DFT results

We ran r2SCAN+SOC on the (101) surface of TaV4Mo5 (P4/mmm) (9.0 Å film) and found that its work function is 4.0 eV.